Computed values

crystal & space group & system & lab value & theory & remark & result \\
\hline
Fe2Mn3Ni & C2/m, monoclinic & on the lattice of Fe2Pd3Ni & - & PBEsol+DMFT & - & maximum long-time d-shell magnetic moment in the paramagnetic phase 3.344 μ_B; largest equal-time local magnetic moment of any d shell 3.557 μ_B \\
La4Sc & R-3m, rhombohedral & - & - & WC & - & density of electronic states g(E) within roughly 0.2 eV on either side of the Fermi level 1.699 states/eV per atom \\
AlCu & P6/mmm, hexagonal & +1.2% uniaxial strain along [1-100] & unstrained AlCu (C2/m): band gap 0 eV (metallic, no gap) & HSE06 & - & calculated band gap 0.00 eV \\
CrAl3Ga & R-3m, rhombohedral & - & - & HSE06 & doubtful: the cell and its end members may not have kept one structure & energy relative to the composition-weighted average of CrGa4 and CrAl4 in their Im-3m forms -6.683 meV atom⁻¹ \\
GaAl4PAs4 & Imm2 & - & - & PET-MAD-S 1.6 (machine-learned potential) & - & Hill shear modulus 41.38 GPa; Hill Young's modulus EH 103.5 GPa; VRH Poisson's ratio 0.251; empirically estimated Vickers hardness 6.248 GPa; aggregate compressional wave velocity VP 5.746 km/s; vt (polycrystal) 3.313 km/s \\
TiVMoCu & F-43m, cubic & - & - & PBEsol & - & C44 71.80 GPa; direction-averaged Drude plasma frequency 4.236 eV; orientation-averaged ρλ product 7.922 10⁻¹⁶ Ω m²; VRH Poisson's ratio 0.364; aggregate compressional wave velocity VP 5.845 km/s; vt (polycrystal) 2.700 km/s \\
TiNbMoAl & P4mm, tetragonal & +3.6% shear strain between [001] and [110] & - & r2SCAN+SOC & - & density of electronic states g(E) within roughly 0.2 eV on either side of the Fermi level 0.466 states/eV per atom; mean Fermi speed 2.949 10⁵ m/s; strain energy per atom 5.161 meV atom⁻¹; tangential stress 2.690 GPa \\
AlNbO4 & P2/c & +2% biaxial strain in the (100) plane, other dimensions held & - & SCAN0 & - & calculated band gap 5.71 eV \\
Sr2MoWO6 & P-1, triclinic & - & - & PBEsol & - & cell volume per atom 12.4 Å³ per atom \\
Au2SiSb & R-3m & - & - & r2SCAN+SOC & doubtful: it includes the strain energy of another functional's geometry & formation energy from the elements 0.08 eV atom⁻¹ \\
In5Ga2P3As4 & R3m, rhombohedral & - & - & PET-MAD-S 1.6 (machine-learned potential) & - & formation energy from the elements -0.36 eV atom⁻¹ \\
YPt2Cu & P4/mmm & - & - & HSE06 & - & cell volume per atom 16.7 Å³ per atom \\
Ag3Ga & Pm-3m, cubic & +1.6% biaxial strain in the (111) plane & - & WC+SOC & - & density of electronic states g(E) within roughly 0.2 eV on either side of the Fermi level 0.325 states/eV per atom; mean Fermi speed 10.95 10⁵ m/s \\
Pt6AgSb & Fm-3m, cubic & - & - & PET-OMat-S (machine-learned potential) & - & aggregate compressional wave velocity VP 3.668 km/s; vt (polycrystal) 1.438 km/s; ΘD (elastic) 191.0 K \\
Ag3NO3S & R3c, rhombohedral & - & - & HSE06 & - & theoretical density 5.776 g/cc; average nearest-neighbor distance ⟨dNN⟩ 1.740 Å; a 8.411 Å; lattice constant c 11.76 Å; mean bond length at the S site for 4-fold coordination 1.507 Å \\
BeGaAlSe4 & I-4, tetragonal & - & - & PBEsol & - & cell volume per atom 22.0 Å³ per atom \\
NaMoTl2F6 & Fm-3m, cubic & +2% biaxial strain in the (111) plane & - & evGW@r2SCAN & - & calculated band gap 4.47 eV \\
SnVS4 & R3m, rhombohedral & - & - & LDA & doubtful: it relaxed to a cell whose proportions differ from the given one's by over 8% & calculated band gap 0.00 eV \\
GaAl2N3 & I-4m2, tetragonal & - & - & PET-OMat-S+D3(BJ) (machine-learned potential) & - & cell volume per atom 10.8 Å³ per atom \\
CaYAsS & R3m, rhombohedral & - & - & PET-OMat-S (machine-learned potential) & - & lowest Γ-point phonon frequency excluding acoustic modes (imaginary reported as negative) 129.9 cm⁻¹; mean phonon thermal conductivity κph at a temperature of 300 K 6.115 W/m·K; κL perpendicular to c at 300 K 6.736 W/m·K; κL along the c axis at 300 K 4.873 W/m·K; κl,avg (300 K, no isotope scattering) 6.187 W/m·K \\
AlBP2 & P-4m2, tetragonal & -1% biaxial strain in the (001) plane & - & r2SCAN & - & cell volume per atom 15.6 Å³ per atom \\
WV3Si3Ge & Pm, monoclinic & - & - & PET-OMat-S (machine-learned potential) & - & formation energy from the elements -0.19 eV atom⁻¹ \\
CuPt & P4/mmm, tetragonal & - & - & r2SCAN & without LO-TO splitting & highest optical phonon frequency at Γ 231 cm⁻¹ \\
ZnGeSe2 & R3m & - & - & HSE06 & - & calculated minimum vertical band gap 1.747 eV \\